HISS predicts that Bi3TeSe3 (P21/m) has a calculated E_gap of 0.00 eV. mTASK gives a molybdenum-on-zinc substitution in Ga₂ZnO₄ (No. 141) (1 of 4 replaced) a net spin magnetization integrated over the cell of 3.958 μ_B and a maximum spin magnetic moment on a single atom of 3.228 μ_B. HSE06 gives Cs2Cu6S2TeSe (Cm) (remark: doubtful: it relaxed to a cell whose proportions differ from the given one's by over 8%) an excess enthalpy over a mechanical mixture of P3m1 CsCu₃SSe and P3m1 CsCu₃STe of 1.851 meV atom⁻¹. BLYP gives a silicon-on-germanium substitution in NiSr₂Ge (No. 160) (1 of 7 replaced) a density of electronic states g(E) within roughly 0.4 eV on either side of the Fermi level of 0.790 states/eV per atom. MACE-MPA-0 (machine-learned potential) predicts that a (101̄0) slab of ZrLa₂CaO₆ (No. 148) (slab thickness = 6.9 Å) has a specific surface energy of 0.84 J/m². r2SCAN predicts that Co₄Ru₄Si₃Ge (No. 6) has a lattice parameter along the a axis of 5.050 Å, a unit-cell parameter b of 4.003 Å, a unit-cell parameter c of 7.212 Å, a calculated density of 9.104 g/cm³, a mean distance to the closest neighbouring atom of 2.393 Å and a β angle of the conventional unit cell of 94.39 deg. r2SCAN gives the neutral barium vacancy in PdMg₄Ba (No. 51) (24-atom simulation cell, with respect to the elemental phases) an E_form of 2.14 eV. r2SCAN gives Cd substituting for Zn (6-fold site) in NiZn2O4 (Imma) (1 in 8) a density of electronic states g(E) within roughly 0.4 eV on either side of the Fermi level of 0.312 states/eV per atom, a spin polarization near EF of 23.89 % and a maximum spin magnetic moment on a single atom of 0.189 μ_B.